Computed values

Within PBEsol on r2SCAN geometries, an Ta atom occupying an W site in amorphous Ru46W28N26 (site-averaged) (remark: not checked against measurements; a learned potential made the glass; only 2 sites gave a value; sites were chosen for an easy hop of the host's atom) is found to have a binding energy to a neighboring W vacancy (positive = attractive) of -0.13 eV, a vacancy-mediated migration barrier into an adjacent W vacancy of 1.09 eV and an E_a(vacancy hop) − E_a(W self-hop), from barrier difference minus vacancy binding of -0.07 eV.
Within HSE06 hybrid DFT, a vacant tungsten site (Va_W) in 2H-tungsten diselenide (net magnetization 3 μB (q = -1), 2 μB (q = -2)) (remark: the spin is unsure; an unsure charge correction) is found to have a total mass-weighted distortion ΔQ (-1/-2) of 3.27 amu^½ Å and a largest atom displacement on changing charge state, -1/-2 of 0.18 Å.
the elementary step (CH3)2NNH2* → N(CH3)2* + NH2* over Ir(111) at an (EtCp) precoverage of 1.9 per nm² (1.61 nm² surface supercell) was studied in rev-vdW-DF2 (remark: this method missed its lab check on clean surfaces' barriers; the clean surface's cell may differ in width), where its TS energy shift, covered minus clean surface, gas-referenced equals 0.59 eV.
orthorhombic Pmc2₁ MgZnO2 with Ga at 2.6×10²¹ cm⁻³ on 12.5% of Mg sites (ordered alloy, neutral dopants in a periodic supercell, undoped r2SCAN lattice parameters, without SOC) was studied in LAK on r2SCAN geometries (remark: the same calculation in HSE06 missed its lab check), where its theoretical energy gap change of the dopant-free host with an equal number of excess electrons in a homogeneous neutralizing background equals -0.029 eV, its optical gap widening in a charged cell of the undoped host with as many extra electrons and a uniform positive background equals 1.556 eV, its conductivity effective mass of the undoped host with an equal electron concentration in jellium equals 0.595 m₀ and its unscreened free-carrier plasma energy of the undoped crystal with as many electrons and a uniform neutralising background equals 2.48 eV.
Within HSE06 hybrid DFT, a calcium–tin defect pair (Ca_Hf–Sn_Hf) in monoclinic hafnium oxide (charge -1, spin 1/2, about C1 symmetry, nucleus: Hf with 7 O at 1.98 to 2.32 Å, 2.09 Å from the atom with the most spin) (remark: this charge is never the stable one; the isotropic part lacks core polarization) is found to have a Hf-177 isotropic HFCC of -24.5 MHz and a ¹⁷⁷Hf anisotropic hyperfine parameter b (A∥ = a + 2b) of 0.93 MHz.
Within one-shot HSE06 on r2SCAN+rVV10 orbitals and geometries, a slab model of the monoclinic HfO2 (001) surface (P21/c, free-standing, 6 cation layers) (2×1 cell, bare, 2 Nd and 1 V_O per 53 Å² cell with Nd substituted for Hf, dopants in the middle layers) (remark: not checked against measurements; the doped film is only metastable; the k-mesh can miss a band edge; 4f levels left out) is found to have an ionization energy (IE) on the side with the higher vacuum energy of 8.20 eV, an ionisation energy I measured to the lower of the slab's two vacuum levels of 7.61 eV, an electron affinity E_ea of the termination with the higher vacuum energy of 3.36 eV, an electron affinity (EA) on the lower-vacuum-level side of 2.77 eV and a theoretical energy gap (counting any surface states) of 4.84 eV.
Within r2SCAN+rVV10, the etch step (*O)SiF3 + CF3(g) → *O• + SiF3(CF3)(g) (CF3• breaking the last Si-O back bond, from the Si side; once the site has reacted with 2 HF) on amorphous SiO2 with 4.1 F per nm² (at a site where one Si atom starts bonded to F at 1.56, F at 1.57, F at 1.57, O at 1.60 Å, 1.45 nm² cell) (remark: this method missed its lab check on barriers; a lower path may exist; one patch of a glass that a learned potential made; one site of one small amorphous model; other bonds change too; semilocal DFT tends to lower or remove radicals' barriers; the surface is metastable, as it has a lower form) is found to have a reverse barrier height referenced to the adsorbed products of 0.42 eV and an overall barrier height with desorption, max(E_j − E_i) for state j after state i of 3.26 eV.
Within r2SCAN+rVV10//rev-vdW-DF2, the reaction Ru(dmpd)2* + O* → Ru(dmpd)* + CH3C(CH2)CHC(CH2)(CH3)O* on Ru(10-15) precovered with 5.9 O per nm² (1.69 nm² cell, dmpd: 2,4-dimethylpentadienyl) (remark: the same calculation in rev-vdW-DF2 missed its lab check on clean surfaces' barriers; the layer rearranges into a higher form than its reference, and a lower one may exist; the search may have missed a lower arrangement of the layer; DFT didn't follow the whole path) is found to have an activation energy relative to the separately adsorbed reactants of 1.63 eV.
a short-circuited W(110)/ZrO2(001)/W(110) capacitor with a polar Pca2_1 film (8 cation planes thick, bcc W strained to fit the film, abrupt single-domain model, polarization counted from cubic fluorite, with 1/2 F added for each outermost cation at its top interface, polarized away from the top interface) was studied in LDA on r2SCAN+rVV10 geometries (remark: not checked against measurements; includes any change in the interface's reconstruction), where its energy change from the stoichiometric interface (relative to F2 at 0 K, uncorrected) equals -4.06 eV per F added.
Ru on Mg's site in MgZn3Se4 in P-43m (an ordered alloy) was studied in r2SCAN meta-GGA, where its Bader charge of the Ru atom in charge state +2 equals 0.60 e, its Bader charge of the Ru atom in charge state +1 equals 0.56 e and its Bader charge of the Ru atom in charge state -1 equals 0.36 e.
AlH(CH3)2 on the Al/Ni-terminated (110) surface of NiAl at an initial PF3 coverage of 3.2 nm⁻² (0.94 nm² surface supercell) was studied in rev-vdW-DF2, where its shortest interfacial Al–Ni bond, adsorbate Al to surface Ni equals 2.52 Å, its shortest bond from adsorbate Al to surface Al equals 2.95 Å, its shortest interfacial H–Ni bond, adsorbate H to surface Ni equals 1.55 Å, its Al–C bond distance in the adsorbate equals 1.98 Å and its Al–H bond distance in the adsorbate equals 1.88 Å.
Within ωB97M-V/SMD//B3LYP-D4, the SiF3-N(SiH3)2 + H3O⁺ acid hydrolysis reaction in water (Si–N cleavage, silicon nitride cluster model) (6 additional explicit water molecules, 1 M etchant, associative mechanism) (remark: this method missed its lab check; probably too high, as the hydronium must stay beside the bond) is found to have an electronic energy of INT3 (adduct) relative to the separated reactants of -60.5 kJ/mol, an E_el(TS4, Si–N cleavage) − E_el(separated reactants) of -43.9 kJ/mol and an E_elec(PC) rel. to isolated reactants of -78.0 kJ/mol.